PBEsol predicts that Y4Co2InGa3 [Cm] (remark: doubtful: the cell and its end members may not have kept one structure) has an energy of mixing from Y2CoGa2 and Y2CoIn2 in the C2/m structure of 18.90 meV/atom.